## Ba7 F34 Fe7 in C2/m
r2SCAN+U results
shear modulus of elasticity: 25 GPa
E-modulus: 66 GPa

## Sr2SnSe3F2 in Pnma, (011) surface
DFT-r2SCAN results
surface energy σ: 0.33 J/m2

## Co1 Ga1 V6 in Pm3̄
DFT-r2SCAN results
V/N: 12.8 Å³ per atom

## Ni2V8O15 in C2/c
r2SCAN+U results
magnetic moment per atom: 0.40 Bohr magnetons per atom

## Cu7 Ge1 in Pmmn
DFT-r2SCAN results
calculated density: 9.04 g/cm^3
energy relative to the most stable decomposition products: 11 meV atom⁻¹
atomization energy per atom: 3.88 eV/atom
density of states at the Fermi energy: 0.29 per eV per atom

## Ga2 Sn1 Te1 in I4̄2d
DFT-r2SCAN results
calculated density: 5.34 g/cm^3
energy relative to the most stable decomposition products: 36 meV atom⁻¹
atomization energy per atom: 2.98 eV/atom

## Cu1 Pd2 Pt1 in Cmmm, interstitial H
DFT-r2SCAN results
binding energy (BE) of one additional H atom: -0.06 eV
change in cell volume induced by one extra hydrogen atom: 2.9 Å^3
net cell magnetic moment change ΔM for one added H atom: 0.00 μB

## CeNi in Cmcm
DFT-r2SCAN results
calculated density: 8.05 g/cm^3
energy relative to the most stable decomposition products: 123 meV atom⁻¹
atomization energy per atom: 4.58 eV/atom
density of states at the Fermi energy: 1.93 per eV per atom

## Po1 Se47 Si24 in P1
DFT-HSE06 results
calculated band gap in the presence of spin-orbit coupling: 2.06 eV

## Mn4 Si7 in P4̄c2, interstitial He
DFT-r2SCAN results
binding energy (BE) of one additional He atom: -3.88 eV
change in cell volume induced by one extra helium atom: 8.7 Å^3
net cell magnetic moment change ΔM for one added He atom: 0.00 μB

## C3 O2 Y8 in C2/m
DFT-r2SCAN results
calculated electronic band gap: 0.00 eV

## Ge1 Ni16 O48 Si15 in P1
r2SCAN+U results
ΔEf: -2.30 eV/atom